We ran DFT (r2SCAN) on trigonal Nb₄V₂Mo₃ intermetallic (P-3m1) and found that its states at the Fermi level is 0.90 per eV per atom. We ran DFT (r2SCAN) on Yb-124 (Ba₂YbCu₄O₈) and found that its states at the Fermi level is 0.16 per eV per atom. We ran DFT (r2SCAN) on cubic Au₆InO₈Cl (Fm-3m) and found that its states at the Fermi level is 0.43 per eV per atom. When cubic LaAgZn₂ intermetallic (F-43m) is calculated with DFT (r2SCAN), the states at the Fermi level is 0.40 per eV per atom.